* intermetallic V₃W₂Al (110) (space group #123), 8.8 Å film: HISS E_vac − EF 4.98 eV
* MnAl6Si2 (space group P-62m), (10-10) surface, 17.7 Å film: HSE06 (remark: doubtful) E_vac − EF 3.62 eV
* BaAu2BiSb (space group P4/nmm), (100) surface, 9.9 Å film: LDA E_vac − EF 3.79 eV
* copper bismuth sulfide (CuBiS₂) (space group #43), (100) facet, 5.7 Å film: PBEsol E_vac − EF 5.04 eV
* intermetallic Sc₄IrCu₂Al (101̄0) (space group #166), 4.0 Å film: r2SCAN E_vac − EF 3.23 eV
* intermetallic Mg₄PdAu₂ (0001) (space group #166), 21.9 Å film: HSEsol E_vac − EF 3.49 eV
* Au7Ag2 (space group P-31m), (0001) surface, 14.2 Å film: OFR2 (remark: doubtful) E_vac − EF 5.01 eV
* Pd2Au5Ag2, (001) film, about 8 Å thick (on the ordered crystal's own axes): optPBE-vdW E_vac − EF 5.03 eV
* hafnium tin germanide (Hf₆Sn₂Ge), slab cut parallel to the (101̄0) plane, about 13 Å thick (on the ordered crystal's own axes), with Zn for the outermost Sn: r2SCAN E_vac − EF 3.79 eV
* intermetallic HfAu₅ (100) (space group #12), 8.8 Å film: HSE06 E_vac − EF 4.86 eV
* intermetallic TaPt (110) (space group #123), 17.8 Å film: r2SCAN+SOC E_vac − EF 4.54 eV
* iridium silicide (Ir₂Si) (space group #62), (100) facet, 5.3 Å film: LDA E_vac − EF 5.25 eV
* tin bismuth selenide (Sn₅BiSe₆) (space group #12), (010) facet, 12.4 Å film: vdW-DF-C09 E_vac − EF 3.69 eV
* Ir8Rh, (100) film, about 8 Å thick ({110} on the underlying cubic axes), with Ni for the outermost Ir: vdW-DF-cx E_vac − EF 4.77 eV
* tantalum boride (TaB₂) (space group #141), (100) facet, 7.9 Å film: PBEsol E_vac − EF 5.11 eV [experiment: TaB2 (P6/mmm): work function = 4.06 eV (extrapolated to 0 K from linear high-temperature dependence)]
* intermetallic TaNbPd (100) (space group #129), 6.5 Å film: PBEsol E_vac − EF 3.99 eV
* intermetallic PtZn₃ (100) (space group #139), 7.5 Å film: HSE06 (remark: doubtful) E_vac − EF 4.40 eV
* intermetallic Hf₂MoPd (110) (space group #123), 4.7 Å film: r2SCAN+SOC E_vac − EF 4.18 eV
* intermetallic MgZrPdAg (110) (space group #216), 18.6 Å film: r2SCAN E_vac − EF 3.84 eV
* intermetallic Y₂RuCo, slab cut parallel to the (110) plane, about 7 Å thick: r2SCAN (remark: doubtful) E_vac − EF 3.69 eV
* TaPd3 (space group Pmmn), (100) surface, 4.5 Å film: HSE06 E_vac − EF 5.09 eV
* Hf2ZrSe4Te2 (space group Cm), sheet, 2 layers: rev-vdW-DF2 E_vac − EF 5.10 eV
* CoRe2O8 (space group P-3m1), sheet, 2 layers: r2SCAN+rVV10 E_vac − EF 6.77 eV
* intermetallic Li₂CuSn₂, slab cut parallel to the (001) plane, about 10 Å thick, with Ag for the outermost Li: HSE06 E_vac − EF 4.50 eV